DFT results

At the r2SCAN level, a Ga atom (bonded to 4 O at 1.82 to 1.91 Å) in amorphous InGaZnO4 of low density (5.53 g/cm³) (defect-free, quenched sample 2) (remark: such values missed their lab check; a learned potential made the glass) shows a ⁷¹Ga QCC (C_Q) of -16.6 MHz and a quadrupolar asymmetry of 0.49.